DFT results

compound & symmetry & case & experimental value & functional & remark & surface energy γ [J/m²] \\
\hline
hexagonal UPt$_{3}$ & - & (0001)-oriented surface & - & DFT (PBEsol) & - & 1.5 \\
CaYNiGa3 & Cm & (10-1) surface, no spin & - & DFT (r2SCAN) & - & 0.8 \\
B$_{2}$O$_{3}$ & No. 206 & (100)-oriented surface & B2O3 (phase not stated): mean surface energy = 0.096 J/m² (solid) & DFT (r2SCAN) & may be polar & 3.3 \\
Y$_{2}$Os$_{3}$Ir & No. 166 & (0001)-oriented surface & - & DFT (r2SCAN) & - & 2.1 \\
YPt$_{2}$Sn & No. 194 & (0001)-oriented surface & - & DFT (r2SCAN) & - & 1.4 \\
Al2Se3 & P61 & (10-12) surface & - & DFT (r2SCAN) & perhaps lowered by a distortion & 0.4 \\
YCu6Au6 & Immm & (001) surface & - & DFT (r2SCAN) & - & 1.1 \\
PbLa$_{3}$Sb$_{4}$Se$_{4}$S$_{8}$ & No. 6 & (001)-oriented surface & - & r2SCAN+rVV10 & - & 0.3 \\